Computed values

ScZrIn [I4mm], (100) slab, 4.9 Å film by r²SCAN+D3(BJ) => surface formation energy 1.79 J m-2
In2Se [P-3m1], (0001) slab, 11.1 Å film by PET-MAD-S 1.6 (machine-learned potential) => surface formation energy 0.27 J m-2
Fe5B2Si [Fmmm], Al substituting for Si, 1 in 4 by GGA-PBEsol => ΔE_sub 1.19 eV
TiNb3 [P4/mmm] by MACE-MPA-0 (machine-learned potential) => bulk modulus B 134 GPa
Mo4Al3 [I4/mmm], neutral Al vacancy (VAl) (next to 4 Al and 10 Mo), 35-atom cell by DFT-LDA => density of states N(E) averaged over approximately E_F ± 0.4 eV 0.570 states/eV per atom
InGa3Te2S2 [Cm] by r²SCAN+D3(BJ) => average volume per atom 26.9 Å³ per atom
CoCu4, (0001)-oriented film, about 10 Å thick ({111} on the underlying cubic axes), with Ag for the outermost Cu by GGA-PBEsol => E_vac − E_F 4.79 eV
InNbO4 [P2/c], Zn-for-Nb substitution (ZnNb), 1 in 4 by AM05 (remark: doubtful: it includes the strain energy of another functional's geometry) => ΔE_sub 10.33 eV